Computed values

Task: estimate the r2SCAN result for V_O-Zr_Si in alpha-quartz SiO₂ (space group P3₂21) (spin-polarized, total moment 0 μB at charge state +2 and 1 μB at charge state +1, not the lowest-energy structure but a metastable one at charge state +2) (remark: one charge is never the lowest (negative U); this method missed its lab check).
Answer: transition level above valence band (+2/+1) 2.35 eV and transition level below conduction band (+2/+1) 4.26 eV

Task: estimate the HISS result for Hf on In's site next to interstitial F in InGaZnO4 (space group P2/m) (with its cations ordered, on the In site with 6 O neighbours at a mean 2.19 Å, net spin 1 μB at charge +1 and 0 μB at charge 0, in a metastable form at charge +1) (remark: this method missed its lab check).
Answer: transition level above valence band (+1/0) 1.02 eV and transition level below conduction band (+1/0) 3.02 eV

Task: estimate the HSE06 result for F on O's site next to Zr on Al's site in α-Al2O3 (space group R-3c) (in its lowest form at each charge) (remark: the spin is unsure; not checked against measurements).
Answer: transition level above valence band (+1/0) 6.51 eV, pressure coefficient of the transition level's height above the valence band (+1/0) 21 meV/GPa and pressure coefficient of the transition level's depth below the conduction band (+1/0) 30 meV/GPa

Q: What does HSE06 give for Cu on Si's site in 3C-SiC (space group F-43m) (net spin 3 μB at charge 0 and 2 μB at charge -1) (remark: the spin is unsure)?
A: The transition level above valence band (0/-1) is 1.36 eV and the transition level below conduction band (0/-1) is 0.87 eV.